rhodium atom replacing tungsten in a free-standing 2H-WSe2 monolayer was studied in HSE06 hybrid DFT (remark: such sites, shapes and spins missed their lab check), where its total magnetic moment (spin only) in charge state -2 equals 1 μB, its nearest-neighbour Rh–Se distance in charge state -2 equals 2.41 Å and its net Bader charge of Rh in the -2 charge state equals 0.09 e. Within HSE06 hybrid DFT, C on Si's site near the interface of nitrided SiO2 on 4H-SiC(11-20) (2.3 Å into the 4H-SiC from interface 2, at a site bonded to 3 C + 1 N) (remark: one site in one model) is found to have a net spin moment, q = -2 of 0.00 μB, a d(C–C), shortest bond of the C atom, q = -2 of 1.593 Å and an intrinsic atomic orbital (IAO) partial charge of C in charge state -2 of -0.25 e. a Si dangling bond (backed by two Ge and one O) near the interface of HfO2/SiO2 on Si0.75Ge0.25(001) strained to Si (0.4 Å into the Si0.75Ge0.25 from interface 4, the lower (001) face of Si0.75Ge0.25 against SiO2) was studied in HSE06 hybrid DFT (remark: one site in one model), where its net spin moment, q = +1 equals 0.00 μB, its Si–O bond length, the shortest bond of the Si atom, in charge state +1 equals 1.594 Å and its intrinsic atomic orbital (IAO) partial charge of Si in charge state +1 equals 0.87 e. Within HSE06 hybrid DFT, rhenium atom replacing molybdenum in a free-standing 2H-MoS2 monolayer (remark: such sites, shapes and spins missed their lab check) is found to have a total magnetic moment (spin only) in charge state +1 of 0.0 μB, a nearest-neighbour Re–S distance in charge state +1 of 2.37 Å, a net Bader charge of Re in the +1 charge state of 1.04 e, a total magnetic moment (spin only) in charge state 0 of 1 μB, a total magnetic moment (spin only) in charge state -1 of 0.0 μB and a nearest-neighbour Re–S distance in charge state -1 of 2.32 Å. vacant O site near the boundary between non-crystalline Al2O3 and non-crystalline SiO2 (within a-Al2O3, 2.1 Å beyond interface 1, first shell of 3 Al) was studied in HSE06 hybrid DFT (remark: one site in one model), where its net spin moment, q = +1 equals 1 μB, its shortest Al-Al distance across the vacancy in charge state +1 equals 3.16 Å and its largest Hirshfeld-projected spin on any one atom, an Al atom, charge state +1 equals 0.38 μB. Within HSE06 hybrid DFT, an N dangling bond (backed by three Ga) with added H near the interface of SiO2 on the polar faces of Al0.25Ga0.75N (SiO2/Al0.25Ga0.75N interface 2, nitrogen-polar (000-1) orientation of the Al0.25Ga0.75N, 1.1 Å into the Al0.25Ga0.75N) (remark: one site in one model) is found to have a net spin moment, q = 0 of 0.00 μB. C_Se defect in a free-standing 1T-ZrSe2 monolayer was studied in HSE06 hybrid DFT (remark: a carrier spreads over the cell; such sites, shapes and spins missed their lab check), where its total magnetic moment (spin only) in charge state -1 equals 1 μB, its nearest-neighbour C–Zr distance in charge state -1 equals 2.07 Å and its net Bader charge of C in the -1 charge state equals -1.66 e. Within HSE06 hybrid DFT, O vacancy close to the Si(111)/SiO2 interface (within a-SiO2, 2.2 Å beyond interface 2, first shell of 2 Si) (remark: one site in one model) is found to have a net spin moment, q = +1 of 1 μB, a shortest Si-Si distance across the vacancy in charge state +1 of 4.94 Å and a largest Hirshfeld-projected spin on any one atom, an Si atom, charge state +1 of 0.64 μB. V_O with 2 N substituting for 2 adjacent O, near the amorphous HfO2/amorphous InGa3Zn2O8 interface (0.7 Å deep in a-InGa3Zn2O8, measured from interface 1) was studied in HSE06 hybrid DFT (remark: one site in one model), where its net spin moment, q = -1 equals 1 μB and its largest Hirshfeld-projected spin on any one atom, an Ga atom, charge state -1 equals 0.27 μB. Within HSE06 hybrid DFT, Al on Ga's site with added F near the interface of amorphous SiO2 on amorphous InGaZnO4 (model 2) (4.1 Å into the amorphous InGaZnO4 from interface 1) (remark: one site in one model) is found to have a net spin moment, q = +1 of 0.00 μB. an O vacancy near the interface of monoclinic HfO2(001) on amorphous SiO2 (1.9 Å into the amorphous SiO2 from interface 2, at a site bonded to 2 Si) was studied in HSE06 hybrid DFT (remark: one site in one model), where its net spin moment, q = +2 equals 0.00 μB and its shortest Si-Si distance across the vacancy in charge state +2 equals 4.92 Å. Within HSE06 hybrid DFT, vacant O site near the boundary between non-crystalline HfO2 and non-crystalline InGaZn4O7 (site in the amorphous InGaZn4O7 film, 1.8 Å off interface 1, bonds to 1 gallium, 1 indium and 2 zinc) (remark: one site in one model) is found to have a net spin moment, q = 0 of 0.00 μB and a shortest Zn-Zn distance across the vacancy in charge state 0 of 2.97 Å. Within HSE06 hybrid DFT, a single O2-for-Se substitution in freestanding 1L GaSe (remark: such sites, shapes and spins missed their lab check) is found to have a total magnetic moment (spin only) in charge state 0 of 0.0 μB, a total magnetic moment (spin only) in charge state -1 of 1 μB and a total magnetic moment (spin only) in charge state -2 of 0.0 μB. C_int inside the layer in free-standing InSe monolayer was studied in HSE06 hybrid DFT (remark: the same atoms are lower as another defect; such sites, shapes and spins missed their lab check), where its total magnetic moment (spin only) in charge state +2 equals 0.0 μB, its nearest-neighbour C–Se distance in charge state +2 equals 1.99 Å, its net Bader charge of C in the +2 charge state equals -0.95 e, its total magnetic moment (spin only) in charge state +1 equals 1 μB, its nearest-neighbour C–Se distance in charge state +1 equals 1.92 Å and its net Bader charge of C in the +1 charge state equals -0.96 e. Within HSE06 hybrid DFT, vacant O site near the boundary between non-crystalline ZrO2 and non-crystalline Al2O3 (within a-ZrO2, 4.2 Å beyond interface 1, first shell of 3 Zr) (remark: one site in one model) is found to have a net spin moment, q = -1 of 1 μB, a shortest Zr-Zr distance across the vacancy in charge state -1 of 3.56 Å and a largest Hirshfeld-projected spin on any one atom, an Zr atom, charge state -1 of 0.53 μB. a Si dangling bond (Si_2O≡Si•) near the interface of the HfO2/SiO2 stack with Si(001) (model 2) (0.6 Å deep in Si, interface 1, top SiO2/Si(001) interface) was studied in HSE06 hybrid DFT (remark: one site in one model), where its net spin moment, q = -1 equals 0.00 μB, its Si–O bond length, the shortest bond of the Si atom, in charge state -1 equals 1.72 Å and its intrinsic atomic orbital (IAO) partial charge of Si in charge state -1 equals 0.17 e.